DFT results

r²SCAN predicts that Ag6 In5 La3 (Immm) has a n(La 5d) per atom summed over filled states of 2.2, an occupied La 5d band centre relative to E_F of -2.06 eV, a n(La 4f) per atom summed over filled states of 0.1, an occupied La 4f band centre relative to E_F of -1.58 eV, a n(Ag 4d) per atom summed over filled states of 9.8 and an occupied Ag 4d band centre relative to E_F of -5.00 eV.

r2SCAN+U gives CaMnF6 (R-3) a magnetic moment on the manganese atom of 2.49 μB.